{"compound": "amorphous Ga₂O₃ (a-Ga₂O₃)", "system": "Ga atom (neighbours O at 1.89, 1.93, 1.96, 1.96 and 2.00 Å; nearest metal Ga at 2.89 Å; 5.22 Å from the defect) at an O vacancy holding two H (charge +1; as one H on metal and a hydroxyl; the missing O was bonded to 3 Ga; nearest metals Ga at 2.0 Å, Ga at 2.2 Å, Ga at 2.6 Å, Ga at 2.7 Å and Ga at 2.9 Å)", "method": "HSE06 on r²SCAN geometries", "remark": "not checked against measurements; a learned potential made the glass; this method's Ga and In couplings were 30 to 70% too small in two measured radicals; the isotropic part lacks core polarization; this form is never the stable one in HSE06", "isotropic ⁶⁹Ga hyperfine coupling [MHz]": 74.9, "principal ⁶⁹Ga hyperfine value (smallest in size) [MHz]": 71.3, "principal ⁶⁹Ga hyperfine value (middle in size) [MHz]": 71.4, "principal ⁶⁹Ga hyperfine value (largest in size) [MHz]": 81.9}
{"compound": "gaseous OsOF3⁺", "system": "triplet, cation of: trifluorooxoosmium", "method": "ωB97X-D3(BJ)", "Hirshfeld charge on the Os atom [e]": 1.17, "Hirshfeld charge on the O atom [e]": -0.03, "Hirshfeld charge on each F atom [e]": -0.05, "Hirshfeld spin population on the Os atom": 1.32, "Hirshfeld spin population on the O atom": 0.19, "Hirshfeld spin population on each F atom": 0.18}
{"compound": "underdense amorphous InGaZnO₄ of density 5.53 g/cm³", "system": "O atom (bonded to 1 In, 1 Ga and 2 Zn; to 1 In, 2 Ga and 2 Zn without the defect; 3.99 Å from the defect) at an O vacancy (charge +2; the missing O was bonded to 3 In; nearest metals In at 2.3 Å, In at 2.4 Å, In at 3.0 Å, Ga at 3.5 Å and In at 3.6 Å)", "method": "LAK on r²SCAN geometries", "remark": "such values missed their lab check; a learned potential made the glass; includes a lasting rearrangement of the glass; the sign means little, as η is near 1", "quadrupole coupling C_Q of ¹⁷O [MHz]": -1.71}
{"compound": "wurtzite GaN", "space_group": "P63mc", "system": "vacancy of Ga next to interstitial H, charge -1, spin 1/2, about C1 symmetry, nucleus: N with 4 Ga at 1.95 to 1.96 Å, 2.98 Å from the atom with the most spin, the lower in isotropic coupling's size of 2 such", "method": "PBEsol on HSE06 geometries", "isotropic ¹⁴N hyperfine coupling a [MHz]": 3.11, "axial ¹⁴N hyperfine coupling b (A∥ = a + 2b) [MHz]": 1.94, "quadrupole coupling eQVzz/h of ¹⁴N [MHz]": -0.11, "net spin on the atom (in its Voronoi cell) [electrons]": 0.036}
{"compound": "clean W(110)", "system": "ordered monolayer of the alkyne C20H38 (R-C≡CH → RCC* + ½ H2, R = octadecyl), molecular coverage 4.72 nm⁻², 1 per periodic cell", "method": "r²SCAN+rVV10 on rev-vdW-DF2 geometries", "remark": "this kind of calculation missed its lab check; such changes were mostly too negative", "change in work function on coating [eV]": -1.25}
{"compound": "a single Mg adatom on bare θ-TaN(0001), ending in Ta", "method": "transition-state theory on rev-vdW-DF2", "remark": "the same calculation in r2SCAN+rVV10 missed its lab check on barriers; only a scale, as the barrier is under 3 kT", "rate per path of hopping in the easiest direction (250 °C) [s⁻¹]": 1.6e+11, "rate per path of hopping in the easiest direction (400 °C) [s⁻¹]": 3e+11}
{"compound": "c-Si", "system": "Re_{Si}, charge +1, spin 1, about Td symmetry, nucleus: Si with 4 Si at 2.35 to 2.36 Å, 4.54 Å from the atom with the most spin, mean of 12 alike", "method": "DD-PBE0 on HSE06 geometries", "net spin on the atom (in its Voronoi cell) [electrons]": 0.003}
{"compound": "TiN(111), with a full layer of O in the places of the next N, and H on one O in three", "system": "surface O atom (bonded to H and 3 Ti; level with the adsorbate-free surface's top heavy atom) beside adsorbed atomic H, coverage 1.08 per nm²", "method": "r²SCAN on r²SCAN+rVV10 geometries", "remark": "an idealized termination; at best metastable, as a reacted form is lower", "Bader charge of O (ground state) [e]": -1.36, "Bader charge of O (with the core hole, counting its charge) [e]": -0.92}
{"compound": "C₄H₄NO₂ monoanion in an aqueous medium", "system": "singlet; ligand, in any protonation state: succinimidate", "method": "B3LYP-D4/C-PCM with 12 explicit outer waters", "remark": "a structure keeps a stray imaginary mode", "mean number of hydrogen bonds donated to the outer waters": 0.0, "mean number of hydrogen bonds accepted from the outer waters": 6}
{"compound": "bare Cu(111)", "system": "tetrakis(dimethylamido)zirconium adsorbed on a full inhibitor layer of acetic acid (bound by AcOH → C2H3O2* + ½ H2; 6.7 per nm²), 1.48 nm² cell, gas at 10 Pa", "method": "transition-state theory on rev-vdW-DF2//r²SCAN+rVV10", "remark": "not checked against measurements; with estimated vibrations", "log10 of the equilibrium fractional coverage by the intact molecule, ignoring reactions (250 °C)": -11.3}
{"compound": "the reaction Si2H6* → 2 SiH3* on Rh(111) precovered with 6.0 Cl per nm²", "system": "1.01 nm² cell", "method": "rev-vdW-DF2", "remark": "this method missed its lab check on clean surfaces' barriers; the path may rise further; only an estimate, as no saddle converged; further bonds break past the saddle", "energy of the transition state relative to the gas-phase reactant [eV]": -0.32}
{"compound": "clean Ru(0001)", "system": "reaction benzotriazole → C6H4N3* + H* (by N-H scission), in-plane cell area 1.01 nm², pressure of the gas 10 Pa", "method": "transition-state theory on optB88-vdW//r²SCAN+rVV10", "remark": "r2SCAN+rVV10 missed its lab check on sticking probabilities; with estimated vibrations", "log10 of the rate constant of the reaction from the adsorbed state in s⁻¹ (250 °C)": 7.0}